DFT results

formula; space group; theory; remark; magnetic moment [μB per atom]
CuNi2PtO5; P21/m; r²SCAN+U; the magnetic order is undecided; 0.11